Simulation summary

Crystal  Symmetry  Case  Theory  Relative energy taking the P3m1 atomic ordering with 40% unlike-species pairs as zero [meV atom⁻¹]
In2GaAlN4  P3m1  P3m1 order with 20% unlike pairs  GFN1-xTB (tight binding)  26.90
Mg2CdZnO4  P3m1  P3m1 order with 30% unlike pairs  GGA-PBEsol  3.691